Computed values

compound	space group	case	method	⟨ε⊥⟩ [%]
NbWIr6	P-6m2	+1% strain applied along the [0001] axis	GGA-PBEsol	-0.229
Ti2HgC2	P4mm	+1.5% uniaxial strain along [110]	GGA-PBE	-0.319
VW7N8	P3m1	+0.75% strain applied along the [0001] axis	GGA-PBEsol	-0.252
wurtzite ZnSe	P6_3mc	+1% strain applied along the [0001] axis	GGA-PBEsol	-0.254
C36 TiCo2	P6_3/mmc	-2% strain applied along the [0001] axis	GGA-PBEsol	0.566
InGa2N3	I-4m2	+2% strain applied along the [001] axis	GGA-PBEsol	-0.726
WMo2	P-3m1	+2.4% strain applied along the [0001] axis	GGA-PBEsol	-0.773
LuSnPBr	R3m	+1.5% strain applied along the [0001] axis	rVV10	-0.213
ZrCo6Ge3Si3	P-6m2	+0.8% uniaxial strain along [1-100]	r2SCAN meta-GGA	-0.159
3R-InSe	-	+2% strain applied along the [0001] axis	PBE+D3(BJ)	-0.271
Eu2STe	P4/mmm	-2% strain applied along the [001] axis	GGA-PBE	0.139
TiZrS4	P3m1	-1.5% strain applied along the [11-20] axis	PBE+D3(BJ)	0.278
MoN	P63/mmc	+1.6% uniaxial strain along [0001]	r2SCAN meta-GGA	-0.398
Co2OTe	P3m1	+1.2% strain applied along the [11-20] axis	GGA-PBEsol	-0.500
Sc4AlN5	R-3m	-1% strain applied along the [11-20] axis	GGA-PBE	0.215
PbSi5Ge6	P3m1	-1.5% uniaxial strain along [0001]	r2SCAN meta-GGA	0.257
TaNbMo2Co8	P3m1	-1% strain applied along the [1-100] axis	GGA-PBEsol	0.281
HfTiSe4	P-3m1	+2% strain applied along the [11-20] axis	r2SCAN+D3(BJ)	-0.412
In3AlP2Sb2	R3m	-1% strain applied along the [11-20] axis	GGA-PBEsol	0.314
eta-Hf3N2	R-3m	-1% strain applied along the [0001] axis	GGA-PBE	0.253
Ta3Nb2VN6	P-6	+0.5% strain applied along the [0001] axis	GGA-PBE	-0.095
ferroelectric LiNbO3	-	-1% strain applied along the [11-20] axis	GGA-PBEsol	0.236
Ta2CrV2N5	P3m1	+0.5% strain applied along the [0001] axis	GGA-PBEsol	-0.092
Ba3Cd2Sb4	C2/m	+2% strain applied along the [010] axis	GGA-PBE	-0.701